ThCu2Br6 in P-31m, #162
functional: rVV10
E_form: -1.3 eV/atom

Ti4S7Te in R3m
functional: PET-MAD-S 1.6 (machine-learned potential)
E_form: -1.4 eV/atom

Al2AuNi in P3m1, #156
functional: rSCAN
E_form: -0.1 eV/atom

AlB3PAs3 in Pm
functional: PET-OMat-S (machine-learned potential)
E_form: 0.0 eV/atom